DFT (PBEsol) run on clean Si(001)-2×1, band of the antisymmetric Si-H stretch of SiH2 bonded to C and Ge (one mode per cell) at the reacting site after the step SiH3CH3(g) → SiH2CH3* + H* (at neighbouring atoms of two dimers in one row (bare Ge and bare Ge)), 2.4 nm² cell (remark: not checked against measurements; the product may have lower forms) finished: out-of-plane IR intensity per cell = 1.5 km/mol